Calculations on Ca6Mg3AgAu2 in Cmmm, orthorhombic with DFT (PBEsol) yield an average distance d_avg from Ag to the 8 nearest atoms of 3.119 angstrom.

With DFT (PBEsol), we obtain for Ca3Mg4Ag2La3 in Imm2, orthorhombic an average distance d_avg from Ag to the 8 nearest atoms of 3.286 angstrom.